Simulation summary

r2SCAN+rVV10 predicts that atomic F adsorbed on Si(100)-(2×1), with one F on each dimer atom (coverage 0.85 per nm²) (remark: a bond of the surface opens) has a vacuum level shift on adsorption of -0.11 eV and a magnitude of the adsorbate's Hirshfeld spin moment of 0.03 μB. r2SCAN+rVV10 predicts that one Ne atom in borophosphosilicate glass with three B and two P to 14 Si (modelled as Si28B6P4O75) (at one cell's lowest site, centred 2.86 Å from the nearest atom of the undisturbed glass, closest contact Ne to O 2.88 Å, at rest) (remark: the glass is a bond-switching model) has a harmonic wavenumber of the guest with the glass held still (highest mode) of 90 cm-1, a harmonic wavenumber of the guest with the glass held still (2nd highest mode) of 60 cm-1 and a harmonic wavenumber of the guest with the glass held still (3rd highest mode) of 40 cm-1.